[SOGGA11] stannite-type Cu₂ZnSiTe₄, substitutional lead on the copper site (Pb_{Cu}), substitution level 1/8 (remark: doubtful: it includes the strain energy of another functional's geometry): substitution energy = 1.79 eV